First-principles data

## 1T-TiSe2 (P-3m1), sheet, 1 layer
vdW-DF results
near-Fermi-level density of states (DOS, window half-width ≈ 0.2 eV): 0.278 states/eV per atom